Simulation summary

DFT-PBE gives Sb_Si in NiSi₂ (nickel disilicide) (R3̄m) (-2% equibiaxial strain parallel to (111), Sb doping level 12.5%) a length of lattice vector a of 3.772 Å, a unit-cell edge length c of 10.34 Å, an average bond length at the dopant site (10 nearest neighbors) of 2.678 Å and a relative change in volume per atom of 7.730 %.